Simulation summary

| crystal | system | functional | remark | result |
|---|---|---|---|---|
| monoclinic HfO₂(001) after amination, with bridge-bonded NH₂ at 3.8 nm⁻² and bridge-bonded OH at 3.8 nm⁻² | O atom (bonded to H and C, and to Hf of the surface; accepting an H bond from N, donating an H bond to O) of intact adsorbed EtOH, coverage 0.95 per nm² | r²SCAN ΔSCF on r²SCAN+rVV10 geometries | not checked against measurements; the surface is metastable, as it has a lower form | core-level O 1s binding-energy shift relative to O bonded to H and C in gaseous EtOH -0.83 eV; initial-state part of the O 1s shift (relative to O bonded to H and C in gaseous EtOH) 1.17 eV; final-state (screening) part of the O 1s shift (relative to O bonded to H and C in gaseous EtOH) -2.00 eV |
| amorphous In-Ga-Zn oxide (In:Ga:Zn = 10:1:1) | O atom (neighbours In at 2.07 Å (which has 5 O), In at 2.18 Å (6 O), In at 2.18 Å (6 O); 1.93 Å from the defect) at an O vacancy (charge +2; the missing O was bonded to 4 In; nearest metals In at 2.1 Å, In at 2.2 Å, In at 2.5 Å, In at 2.7 Å and In at 3.0 Å) | LAK ΔSCF on r²SCAN geometries | not checked against measurements; a learned potential made the glass; includes a lasting rearrangement of the glass; without the cell's charged background, about 0.2 eV higher per unit of positive charge | O 1s XPS binding energy shift vs. the mean over O atoms in the defect-free film -0.48 eV |
| amorphous gallium-zinc oxide (1:1 Ga:Zn) | O atom (neighbours Ga at 1.84 Å (which has 4 O), Ga at 1.85 Å (4 O), Zn at 1.93 Å (4 O); 3.76 Å from the defect) at an O vacancy (charge +2; the missing O was bonded to 2 Ga and 1 Zn; nearest metals Ga at 1.9 Å, Zn at 2.0 Å, Ga at 2.7 Å, Ga at 3.3 Å and Zn at 3.4 Å) | HSE06 ΔSCF on r²SCAN geometries | not checked against measurements; a learned potential made the glass; without the cell's charged background, about 0.2 eV higher per unit of positive charge | O 1s XPS binding energy shift vs. the mean over O atoms in the defect-free film 0.23 eV |
| Al₂O₃ on InGaZn₄O₇ (both amorphous) | O atom (bonded to 3 Zn at 1.88 to 2.00 Å and 1 Sn at 2.24 Å; bonded to the added Sn; 6.1 Å into the amorphous InGaZn4O7 from the other interface) at Sn on Zn's site with added H (charge +1; 6.2 Å into the amorphous InGaZn4O7 from the interface) in a stack | PBEsol ΔSCF on HSE06 geometries | atoms' shifts narrowly missed their lab check; one small model of the interface; includes a wider rearrangement of the stack | O 1s core-level shift (CLS) referenced to the same atom in the defect-free cell 0.21 eV; initial-state component of the O 1s CLS vs. the same atom in the defect-free cell 0.44 eV; final-state relaxation contribution to the O 1s BE shift vs. the same atom with no defect -0.23 eV |
| Ir(111) (clean surface) | O atom (bonded to W, and to Ir of the surface) of intact adsorbed WOCl4, coverage 0.98 per nm² | r²SCAN ΔSCF on r²SCAN+rVV10 geometries | not checked against measurements; partly dissociated, with a bond stretched by over 18%; at best metastable, as a reacted form is lower | BE(O 1s) + Φ(adsorbate-free surface) − BE(O 1s, O bonded to W in WOCl₄ gas) -3.06 eV; O 1s BE shift, initial-state part (adsorbate-free surface WF added, reference: O bonded to W in gas-phase WOCl₄) -0.29 eV; electronic relaxation part of the work-function-corrected oxygen 1s XPS shift vs. O attached to W in WOCl₄ vapour (Φ of the adsorbate-free surface added) -2.77 eV |
| orthorhombic Hf₀.₅Zr₀.₅O₂(100) film on an amorphous SiO₂ substrate | O atom (bonded to 1 H at 0.96 Å, 1 Si at 1.80 Å and 1 Zr at 2.25 Å; bonded to the added H; 0.8 Å into the amorphous SiO2 from the interface) at interstitial H (charge +1; 1.0 Å into the amorphous SiO2 from the interface) in a stack | PBEsol ΔSCF on HSE06 geometries | atoms' shifts narrowly missed their lab check; one small model of the interface; the alloy is an ordered stand-in | O 1s core-level shift (CLS) referenced to the same atom in the defect-free cell 1.68 eV; initial-state component of the O 1s CLS vs. the same atom in the defect-free cell 0.88 eV; final-state relaxation contribution to the O 1s BE shift vs. the same atom with no defect 0.80 eV |
| Al₂O₃ on InGaZnO₄ (both amorphous) | O atom (bonded to 2 Al at 1.77 to 1.79 Å and 1 In at 2.01 Å; bonded to the added In; 0.7 Å into the amorphous Al2O3 from the interface) at In on Al's site (charge 0; 1.4 Å into the amorphous Al2O3 from the interface) in a stack | PBEsol ΔSCF on HSE06 geometries | atoms' shifts narrowly missed their lab check; one small model of the interface; includes a wider rearrangement of the stack; atoms move off their sites | O 1s binding energy shift relative to the average inside the defect-free amorphous Al₂O₃ 0.03 eV; initial-state component of the O 1s binding-energy shift, referenced to the average peak position inside the pristine a-Al₂O₃ 0.43 eV; O 1s CLS, screening part (ref. mean line inside defect-free a-Al₂O₃) -0.40 eV |
| amorphous gallium-zinc oxide (1:2 Ga:Zn) | O atom (of those within 4 Å) whose 1s level changes most at an O vacancy holding one H (charge -1; with two electrons trapped on metals) | r²SCAN ΔSCF | not checked against measurements; a learned potential made the glass; without the cell's charged background, about 0.2 eV higher per unit of positive charge; some sites may ionize in a larger cell; some sites include a lasting rearrangement of the glass; most sites are probably less stable than at charge +1 | O 1s ⟨ΔE_b⟩ over 23 sites (zero at the mean O binding energy of the film without defects) -0.34 eV; O 1s chemical shift with respect to the average O 1s binding energy in the defect-free film, lowest of 23 sites -0.90 eV; O 1s core-level binding energy shift relative to the O average in the defect-free film (maximum over 23 sites) 0.20 eV; mean O 1s binding-energy shift of the 7 sites coordinated by 1 Ga and 2 Zn, referenced to the mean for O in the defect-free film -0.42 eV; mean O 1s binding-energy shift of the 6 sites coordinated by 1 Ga and 3 Zn, referenced to the mean for O in the defect-free film -0.20 eV; O 1s core-level shift (CLS) averaged over the 6 sites with 4 Zn as bonded neighbours and referenced to the mean O binding energy in the defect-free film -0.38 eV |
| amorphous Al2O3 on amorphous In3GaZn2O8 | O atom (bonded to 1 Ti at 1.74 Å, 1 Al at 1.97 Å and 1 In at 2.44 Å; bonded to the added Ti; 0.7 Å into the amorphous In3GaZn2O8 from the interface) at Ti on In's site with added H (charge +2; 1.9 Å into the amorphous In3GaZn2O8 from the interface) in a stack | r²SCAN ΔSCF on HSE06 geometries | atoms' shifts narrowly missed their lab check; one small model of the interface | O 1s core-level shift (CLS) referenced to the same atom in the defect-free cell 0.94 eV |
| pristine hexagonal La₂O₃(0001) | O atom (bonded to C, and to La of the surface; accepting an H bond from O) of intact adsorbed acetylacetone (enol), coverage 0.83 per nm² | PBEsol ΔSCF on r²SCAN+rVV10 geometries | its lab check passed, but had no case like this; the substrate's O line converged slowly; at best metastable, as a reacted form is lower; a little less sure, as it converged slowly | oxygen 1s core-electron binding energy shift (ΔCEBE) from the same level in the substrate 2.08 eV |
| monoclinic Ga₂O₃ | complex formed by an Al-on-Ga substitution and a Hf-on-Ga substitution, charge +1, on the Ga site with 6 O at 1.94 to 2.07 Å, atom: O with 1 Ga at 1.86 Å, 1 Al at 1.92 Å and 1 Hf at 2.02 Å, 1.9 Å from the defect | r²SCAN ΔSCF | such values missed their lab check | O 1s XPS chemical shift vs. the equivalent site in the defect-free crystal 0.70 eV; O 1s core-level binding energy shift relative to the average over O sites in the perfect crystal 0.48 eV; initial-state contribution to the O 1s core-level shift relative to the same site in the perfect crystal 0.55 eV; ΔE_B(O 1s) due to final-state effects (vs. the same site in the pristine host) 0.15 eV |
| amorphous InGaZnO_x (In/Ga/Zn molar ratio 2/1/2) | O atom (neighbours Ga at 1.89 Å (which has 4 O), Zn at 1.97 Å (4 O), Zn at 2.01 Å (4 O), In at 2.25 Å (6 O); 3.89 Å from the defect) at an O vacancy (charge +2; the missing O was bonded to 1 In, 1 Ga and 1 Zn; nearest metals Zn at 2.7 Å, Zn at 2.7 Å, Ga at 2.8 Å, In at 3.1 Å and Ga at 3.6 Å) | HSE06 ΔSCF on r²SCAN geometries | not checked against measurements; a learned potential made the glass; includes a lasting rearrangement of the glass; without the cell's charged background, about 0.2 eV higher per unit of positive charge | O 1s XPS binding energy shift vs. the mean over O atoms in the defect-free film 0.71 eV |
| bare Pd(111) | O atom (bonded to 3 Pd of the surface) of reacted O3 (split into O2 (on Pd) and O (on Pd)), coverage 0.95 per nm² | RPBE ΔSCF on r²SCAN+rVV10 geometries | not checked against measurements; other products may be lower | O 1s XPS BE shift (ref. O bonded to O in O₃ gas, adsorbate-free surface WF added) -6.93 eV |
| amorphous SiO2 between TaN(001) electrodes with 4.0 more O per nm² | O atom (bonded to 1 Si at 1.66 Å and 1 Ta at 1.92 Å with an angle of 141°; 2.7 Å from the defect's centre; 2.2 Å into the amorphous SiO2 from the electrode's outer plane) at interstitial N (2.0 Å into the amorphous SiO2 from the electrode's outer plane) in a stack | PBEsol ΔSCF on r²SCAN geometries | atoms' shifts narrowly missed their lab check; one small model of the interface; atoms move off their sites | O 1s core-level shift (CLS) referenced to the same atom in the defect-free cell -1.69 eV; initial-state component of the O 1s CLS vs. the same atom in the defect-free cell -0.52 eV; final-state relaxation contribution to the O 1s BE shift vs. the same atom with no defect -1.17 eV |
| Mo(110)/m-HfO₂(010)/Mo(110) (+5.6 O/nm²) | O atom (bonded to 3 Hf at 2.06 to 2.17 Å and 1 Mg at 2.28 Å; bonded to the added Mg; 4.4 Å into the monoclinic HfO2(010) from the electrode's outer plane) at Mg on Hf's site (3.2 Å into the monoclinic HfO2(010) from the electrode's outer plane) in a stack | PBEsol ΔSCF on r²SCAN geometries | atoms' shifts narrowly missed their lab check; one small model of the interface; the shift's zero is unsure by a few tenths of an eV | O 1s core-level shift relative to the mean binding energy 3 to 5.5 Å from the metal in defect-free monoclinic HfO₂(010) -0.32 eV; O 1s binding-energy shift excluding final-state screening, referenced to the average 3 to 5.5 Å from the metal in monoclinic HfO₂(010) without the defect -0.48 eV; final-state relaxation contribution to the O 1s binding energy shift relative to the average for atoms 3 to 5.5 Å from the metal in pristine monoclinic HfO₂(010) 0.16 eV |
| amorphous Al2O3 on amorphous InGa3Zn2O8 | O atom (bonded to 3 Al at 1.76 to 2.09 Å; 2.2 Å from the defect's centre; 3.4 Å into the amorphous Al2O3 from the interface) at an O vacancy (charge 0; 1.2 Å into the amorphous Al2O3 from the interface) in a stack | PBEsol ΔSCF on HSE06 geometries | atoms' shifts narrowly missed their lab check; one small model of the interface; includes a wider rearrangement of the stack; atoms move off their sites | O 1s binding energy shift relative to the average inside the defect-free amorphous Al₂O₃ -0.87 eV; initial-state component of the O 1s binding-energy shift, referenced to the average peak position inside the pristine a-Al₂O₃ -0.13 eV; O 1s CLS, screening part (ref. mean line inside defect-free a-Al₂O₃) -0.74 eV |
| amorphous In-Zn oxide (In:Zn = 1:2) | O atom (neighbours Zn at 2.01 Å (which has 4 O), Zn at 2.01 Å (4 O), Zn at 2.04 Å (4 O), In at 2.21 Å (6 O)), defect-free, quenched sample 7 | r²SCAN ΔSCF | not checked against measurements; a learned potential made the glass | O 1s XPS binding energy shift vs. the mean over O atoms in the defect-free film 0.22 eV |
| amorphous Si₂N₂O terminated with 1.7 NH₂, 3.4 OH and 3.4 NH per nm² | O atom (bonded to C, and to Si of the surface; accepting an H bond from O) of intact adsorbed acetone, coverage 0.85 per nm² | PBEsol ΔSCF on r²SCAN+rVV10 geometries | not checked against measurements; one small patch, and a learned potential made the glass; the surface is metastable, as it has a lower form | core-level O 1s binding-energy shift (relative to O bonded to C in gaseous acetone) -0.96 eV |
| amorphous indium-zinc oxide (5:1 In:Zn) | O atom (neighbours In at 2.13 Å (which has 5 O), In at 2.21 Å (5 O), In at 2.22 Å (6 O), In at 2.23 Å (6 O)), defect-free, quenched sample 7 | r²SCAN ΔSCF | not checked against measurements; a learned potential made the glass | O 1s XPS binding energy shift vs. the mean over O atoms in the defect-free film -0.05 eV |
| α-cristobalite SiO₂(101) slab with single (Q3) silanols at a coverage of 4.9 nm⁻² | O atom (in CH5O3Si; bonded to H and O; accepting an H bond from O, donating an H bond to O) of the adsorbed product of the step O-SiH2Me* + O3 → O-SiHMe(OOOH)* (earlier: SiH3Me binds at O-H and loses H as H2), coverage 0.61 per nm² | r²SCAN ΔSCF on r²SCAN+rVV10 geometries | not checked against measurements; the product may have lower forms; less sure, as electrons probably drifted into a level that the hole pulls down | O 1s BE shift (reference: O attached to O in O₃ vapor) -2.31 eV; final-state contribution to the O 1s core-level shift relative to O bonded to O in gas-phase O₃ -1.27 eV |
| Al2O3 on 4H-SiC(0001) | O atom (bonded to 3 Al at 1.78 to 2.08 Å; 1.9 Å from the defect's centre; 2.5 Å into the amorphous Al2O3 from the interface at the C face (000-1) of 4H-SiC) at an O vacancy (charge +2; 2.1 Å into the amorphous Al2O3 from the interface at the C face (000-1) of 4H-SiC) in a stack | HSE06 ΔSCF | atoms' shifts narrowly missed their lab check; one small model of the interface; includes a wider rearrangement of the stack | O 1s core-level shift (CLS) referenced to the same atom in the defect-free cell 0.97 eV |
| hafnon (HfSiO₄) | complex formed by a P-on-Si substitution and an O vacancy, charge -1, atom: O with 1 P at 1.65 Å and 2 Hf at 2.12 to 2.30 Å, 1.6 Å from the defect | r²SCAN ΔSCF | such values missed their lab check | O 1s core-electron binding energy shift (ΔCEBE) relative to the pristine lattice -0.46 eV; initial-state contribution to the O 1s core-level shift relative to the perfect crystal -0.04 eV; final-state contribution to the O 1s core-level shift relative to the perfect crystal -0.42 eV |
| Al₂O₃ on gallium-terminated (001) GaAs | O atom (bonded to 1 Ga at 1.81 Å, 1 Al at 1.83 Å and 1 Mg at 1.94 Å; bonded to the added Mg; 0.3 Å into the amorphous Al2O3 from the interface) at a Ga dangling bond (backed by two As and one O) with Mg in place of the Ga (charge +2; 0.2 Å into the amorphous Al2O3 from the interface) in a stack | PBEsol ΔSCF on HSE06 geometries | atoms' shifts narrowly missed their lab check; one small model of the interface; includes a wider rearrangement of the stack; atoms move off their sites; the defect has rebonded away from its first site | O 1s core-level shift (CLS) referenced to the same atom in the defect-free cell 0.83 eV; initial-state component of the O 1s CLS vs. the same atom in the defect-free cell 0.70 eV; final-state relaxation contribution to the O 1s BE shift vs. the same atom with no defect 0.13 eV |
| amorphous indium-gallium oxide (1:2 In:Ga) | O atom (neighbours Ga at 1.95 Å (which has 5 O), Ga at 1.99 Å (5 O), In at 2.15 Å (5 O), In at 2.49 Å (5 O); 2.69 Å from the defect) at an O vacancy holding one H (charge +1; as H on metal; the missing O was bonded to 3 In and 1 Ga; nearest metals Ga at 1.9 Å, In at 2.1 Å, In at 2.3 Å, In at 2.7 Å and In at 3.6 Å) | r²SCAN ΔSCF | not checked against measurements; a learned potential made the glass; without the cell's charged background, about 0.2 eV higher per unit of positive charge | O 1s XPS binding energy shift vs. the mean over O atoms in the defect-free film 0.29 eV |